First-principles data

PBE0-D3(BJ)/SMD//B3LYP-D4 with no outer waters gives the aqueous equilibrium [Sb(OH)6]⁻ + C2H2O4 ⇌ [Sb(C2O4)(OH)4]⁻ + 2 H2O (ligand, in any protonation state: oxalate) (remark: not checked against measurements, and ωB97M-V/SMD's mean absolute error on binding constants is 9.3 log units) a log10 equilibrium constant (25 °C) of 11.9.